ωB97M-V/SMD//B3LYP-D4 gives the aqueous Hf(OH)F₂-OHf(OH)₃ + HF₂⁻ reaction (Hf–O cleavage, HfO₂ cluster model) (pathway with the entering group first bound to the metal, at 1 M etchant with 3 more explicit waters) (remark: this method missed its lab check; includes the metal's uptake of water; the metal may hold too few waters; forms with a further bridge, which can be much lower, were left out) an E_elec(PC) rel. to isolated reactants of -255.7 kJ/mol. r2SCAN+rVV10 on rev-vdW-DF2 geometries predicts that an ordered monolayer of the thiol C12H26S (R-SH → RS* + ½ H2, R = dodecyl) on bare θ-TaN(0001), ending in Ta (4.48 molecules per nm², 1 per cell) (remark: not checked against measurements) has a substrate work function before coating of 5.25 eV. RPBE//rev-vdW-DF2 gives SiH₃SiHSiH₃/C54-TiSi₂(111) (Si termination, F precoverage 15.4 nm⁻²) (surface cell area 1.36 nm²) (remark: the same calculation in rev-vdW-DF2 missed its lab check on clean surfaces; the surface itself rearranges; the layer rearranges into a lower form than its reference; the layer has a lower arrangement that the search missed; may include a further rebuilding of the surface) a formation energy relative to SiH₄(g) and H₂(g) of 1.45 eV and a ΔΔE_ads vs. clean surface (positive = weaker binding) of 1.20 eV. DD-r2SCAN gives a complex of a scandium substitutional on hafnium and an yttrium substitutional on hafnium in ordered Hf₀.₅Zr₀.₅O₂ [Pc, monoclinic] (ordered alloy, ground-state structure in each charge state) (remark: the pair may not be bound; not checked against measurements) a ΔV_rel (q = -2, EF = EV) of 8.7 Å3, an Ω_rel for q = -2 with EF at the conduction-band minimum of 4.4 Å3, a ∂E^f/∂ε_biax, (001) plane, tensile ε > 0, q = -2, EF = VBM of -142 meV/% and a ∂E_form/∂ε for [100] uniaxial loading with free lateral relaxation, tensile strain positive, charge -2, Fermi energy at the VBM of 8 meV/%. r²SCAN gives an O atom (bonded to 1 In, 1 Ga and 1 Zn at 1.88 to 2.07 Å) in In-Ga-Zn oxide (amorphous, 1:2:1 metal atomic ratio) (defect-free, melt-quenched sample 7) (remark: such values missed their lab check; a learned potential made the glass) a ¹⁷O quadrupole coupling constant (C_Q) of 5.81 MHz and an electric field gradient asymmetry parameter of 0.09. HSE06 ΔSCF on r2SCAN geometries gives an In atom (neighbours O at 2.07, 2.11, 2.12, 2.12 and 2.17 Å; nearest metal In at 3.17 Å; 1.98 Å from the defect) at an O vacancy (charge +2; the missing O was bonded to 4 In; nearest metals In at 2.0 Å, In at 2.5 Å, In at 2.9 Å, In at 3.0 Å and Zn at 3.2 Å) in amorphous In-Zn mixed oxide with a molar In-to-Zn ratio of 5:1 (remark: not checked against measurements; a learned potential made the glass; includes a lasting rearrangement of the glass; without the cell's charged background, about 0.2 eV higher per unit of positive charge) an In 3d core-level shift (CLS) from the mean In binding energy in the pristine film of 0.08 eV. r2SCAN with a full core hole gives an O atom (neighbours Ga at 1.86 Å (which has 3 O), Zn at 1.99 Å (4 O), In at 2.09 Å (5 O); 2.78 Å from the defect) at an O vacancy (charge 0; the missing O was bonded to 2 Ga and 1 Zn; nearest metals Ga at 1.3 Å, Ga at 1.5 Å, Zn at 3.1 Å, Ga at 3.9 Å and In at 3.9 Å) in a-InGaZnO₄ (low density, 5.24 g/cc) (broadened by 1 eV, energy scale aligned to the experimental peak of ZnO) (remark: such values missed their lab check; a learned potential made the glass) a photon energy at which the O K-edge absorption cross section first reaches 0.25 Mb of 531.28 eV, an absorption-weighted mean photon energy ⟨E⟩ at the O K edge from 528 to 548 eV of 538.51 eV, an E_peak (O K-edge XAS, peak 1 of 4) of 533.9 eV, an absorption peak position E_peak at the O K edge (peak 2 of 4) of 537.8 eV, an energy of the 3rd of 4 peaks in the O K-edge XAS spectrum of 539.7 eV and an O K-edge NEXAFS peak position (4th of 4) of 543.9 eV. r2SCAN+rVV10 predicts that the reaction In* + 3 F* + 2 NMe3(g) → In vacancy + InF3(NMe3)2(g) at a top In atom (originally bonded to 6 F) on InF3(01-12) (1.17 nm² cell) (remark: not checked against measurements) has an overall reaction energy, normalised to the number of atoms removed of 1.85 eV. RPBE//rev-vdW-DF2 gives AlH3(N(CH3)3) adsorbed on Al-terminated γ-TiAl(110) precovered with 7.3 Br per nm² (1.37 nm² cell) (remark: the same calculation in rev-vdW-DF2 missed its lab check on clean surfaces; the surface itself rearranges; the layer rearranges into a lower form than its reference; an adsorbed state may be short-lived; it may split as it lands; the layer has a lower arrangement that the search missed; may include a further rebuilding of the surface) a binding energy to the surface (negative if bound) of -0.79 eV and a ΔΔE_ads vs. clean surface (positive = weaker binding) of 0.24 eV. PBEsol ΔSCF on r2SCAN+rVV10 geometries gives an F atom (in C5H2F5O2; bonded to C; one of 4 alike) of reacted hexafluoroacetylacetone (enol) (split into C5H2F5O2 (on Al and N) and F (on Al)) on bare AlN(10-10) surface (at a coverage of 1.08/nm²) (remark: its lab check passed, but had no case like this; other products may be lower) a F 1s binding energy (referenced to the vacuum level of the adsorbate-free surface, calibrated to one measured line) of 693.42 eV. r²SCAN predicts that an ordered substitutional alloy with As occupying 1/8 of the P sites in InP [F-43m, cubic] (neutral In₈P₇As supercell, space group F-43m, (111)[11-2] shear, all other stress components relaxed) has a τ_true(γ = 42%) of 4.50 GPa and a τ_true(γ = 45.5%) of 4.25 GPa. r²SCAN gives a complex of an arsenic substitutional on nitrogen and a beryllium substitutional on gallium in GaN (charge +1, Cs symmetry, local vibrational mode: the 2nd highest of 7) (remark: the structure may be metastable in r2SCAN; the structure changed as it relaxed; may lie within the host's longitudinal optical band) a proportion of the vibrational mode's kinetic energy localised on the beryllium of the defect of 0.44, a fractional contribution to the kinetic energy of the mode from one nitrogen atom located 1.71 Å from the defect beryllium of 0.16, a mode kinetic energy fraction on N at 1.70 Å from the defect Be atom (higher value of 2 such neighbors) of 0.09, a proportion of the vibrational mode's kinetic energy carried by an N neighbour 1.70 Å away from the Be of the defect (lesser share of 2 such neighbours) of 0.06 and an inclination to the c axis of the motion of the beryllium atom in the defect of 56 deg. rev-vdW-DF2 gives the band of the O-H stretch of OH bonded to Hf and Zn (one mode per cell) at the reacting site after the step Hf-O-H* + ZnEt2 → Hf-O-ZnEt* + C2H6 (earlier: HfCl4 binds at O-H and loses Cl as HCl, then H2O replaces the grafted group's Cl with OH, releasing HCl (three times)) on α-cristobalite SiO2(101) with 4.9 single silanols per nm² (1.6 nm² cell) (remark: such values missed their lab check in r2SCAN+rVV10; the product may have lower forms) a vibrational frequency in the harmonic approximation of 3738 cm⁻¹. HSE06 ΔSCF predicts that a Si atom (bonded to 3 Si at 2.35 to 2.42 Å; 3.5 Å from the defect's centre; 3.4 Å into the Si from the interface) at a Si vacancy (charge -2; 3.4 Å into the Si from the interface) in a stack of commensurately grown Si₀.₅Ge₀.₅ on the (001) surface of silicon (remark: atoms' shifts narrowly missed their lab check; one small model of the interface; the frozen core made Si's shifts 12% too large in test molecules) has a Si 2p CLS vs. the same atom with the defect absent of -0.91 eV. r2SCAN with half a core hole gives an O atom (neighbours Ga at 1.91 Å (which has 5 O), In at 2.04 Å (5 O), In at 2.13 Å (6 O)) in amorphous In-Ga mixed oxide with a molar In-to-Ga ratio of 1:1 (defect-free quenched configuration #6, spectral broadening 1 eV, measured ZnO peak used as the energy calibration standard) (remark: such values missed their lab check; a learned potential made the glass) a photon energy at which the O K-edge absorption cross section first reaches 0.25 Mb of 531.34 eV, an absorption-weighted mean photon energy ⟨E⟩ at the O K edge from 528 to 548 eV of 538.78 eV, an E_peak (O K-edge XAS, peak 1 of 2) of 533.1 eV and an absorption peak position E_peak at the O K edge (peak 2 of 2) of 539.6 eV. HSE06 on r2SCAN geometries gives an In atom (bonded to 5 O; 3.17 Å from the defect) at an O vacancy (charge +2; the missing O was bonded to 2 In and 1 Zn; nearest metals Zn at 1.9 Å, In at 2.2 Å, In at 2.3 Å, In at 3.2 Å and In at 3.5 Å) in amorphous In-Ga-Zn oxide (In:Ga:Zn = 10:1:1) (remark: such values missed their lab check, which had only other elements; a learned potential made the glass) a ¹¹⁵In NQCC (C_Q) of 191 MHz. G0W0@ωB97X-D3(BJ)//ωB97X-D3(BJ) gives gaseous Ta(OMe)4 (name: tetramethoxotantalum) (remark: not checked against measurements) a binding energy of the occupied level numbered 13 from the HOMO, degenerate sets counted once of 21.9 eV, a binding energy of the occupied level numbered 14 from the HOMO, degenerate sets counted once of 30.1 eV and a binding energy of the occupied level numbered 15 from the HOMO, degenerate sets counted once of 30.5 eV. r2SCAN on HSE06 geometries predicts that a complex of a silver substitutional on zinc and a vacancy on the oxygen sublattice in ZnO (charge 0, spin 1/2, about Cs symmetry, nucleus: Zn with 3 O at 1.93 to 1.94 Å, 2.79 Å from the atom with the most spin) (remark: this charge is never the stable one; the isotropic part lacks core polarization) has a ⁶⁷Zn Fermi contact parameter a of 41.7 MHz and a ⁶⁷Zn dipolar hyperfine coupling T (A∥ = a_iso + 2T) of 5.71 MHz. r²SCAN gives ZrN [Fm-3m] (in uniaxial strain normal to (110), lateral lattice held) (remark: past the first instability in r2SCAN) a minimum eigenvalue of the acoustic tensor at 18% tensile strain of 11.1 GPa and a minimum eigenvalue of the acoustic tensor at 21% tensile strain of -8.8 GPa. r²SCAN predicts that oxygen on the nitrogen site near the Al₂O₃/GaN(0001) interface (d = 6.2 Å into GaN, interface 2: N-polar GaN(000-1)/Al₂O₃) (remark: one site in one model; shallow levels aren't counted) has an equilibrium defect charge state across the full band gap of GaN of 1 e. HSE06 on r2SCAN+rVV10 geometries gives tetragonal (P42/nmc) ZrO2 with Al on 12.5% of the cation sites and compensating vacancies on 3.12% of the O sites, with the dopants filling adjacent cation planes in turn, normal to the polar phase's a axis (stress-free, Zr28Al4O62 cell) (remark: the same calculation in r2SCAN+rVV10 missed its lab check; the polar phase is strongly distorted) a total energy difference with respect to the polar Pca2_1 polymorph of -7.7 meV per formula unit. r2SCAN+rVV10 gives the etch step (*Ge)(*GeH)2Ge• + CH3Cl(g) → (*Ge)(*GeH)2GeCl + CH3(g) (the dangling bond taking Cl from CH3Cl) on H-Ge(110) surface with each top Ge atom singly terminated (1.36 nm² surface cell) (remark: not checked against measurements) a pre-reaction adsorption energy (negative = favorable) of -0.22 eV, an overall reaction energy (isolated reactants to isolated products) of -0.17 eV, an E(adsorbed products) − E(separated reactants) of -0.30 eV and an E_des of the gaseous product of 0.13 eV. HSE predicts that Mg on In's site next to Zn on In's site in bixbyite In2O3 [Ia-3] (charge -1, spin 1/2, on the In site with 6 O at a mean 2.18 Å and the In site with 6 O at a mean 2.19 Å, about C1 symmetry, nucleus: In with 6 O at 2.15 to 2.20 Å, 2.17 Å from the atom with the most spin) (remark: this charge is never the stable one) has a ¹¹⁵In nuclear quadrupole coupling constant of -125 MHz, an asymmetry parameter η of 0.39, a Voronoi spin population of the atom of -0.008 electrons, a local s-channel spin population (PAW-sphere projection) of -0.005 electrons, a l = 1 component of the spin population in the atom's PAW sphere of -0.007 electrons and a Nd↑ − Nd↓ in the atom's PAW sphere of -0.001 electrons. HSE06 on r2SCAN geometries gives an O atom (neighbours Ga at 1.88 Å (which has 4 O), Ga at 1.95 Å (5 O), In at 2.18 Å (6 O), Zn at 2.22 Å (5 O); 3.56 Å from the defect) at interstitial H (charge -1; as H on metal; nearest metals Ga at 1.6 Å, Zn at 1.8 Å, Ga at 2.9 Å, Ga at 3.2 Å and In at 3.4 Å) in In-Ga-Zn oxide (amorphous, 3:2:1 metal atomic ratio) (remark: such values missed their lab check; a learned potential made the glass; usually not the lowest form at this charge) a ¹⁷O quadrupole coupling constant (C_Q) of 3.75 MHz and an electric field gradient asymmetry parameter of 0.68.